Calculated properties

Compound  Symmetry  Case  Theory  Remark  Result
NiIr  #166  193Ir Mössbauer spectrum  DFT (r2SCAN)  -  QS(Ir) 0.87 mm/s; EFG tensor eigenvalue Vzz for Ir 5.61 ×10²¹ V/m²; EFG asymmetry parameter η at the Ir site 0.00
beta-GaAlO3  -  Mg-for-Ga substitution (MgGa)  DD-RSH-CAM  further charges may be stable  (+/0) CTL above the VBM 1.77 eV; (+/0) CTL below the CBM 5.24 eV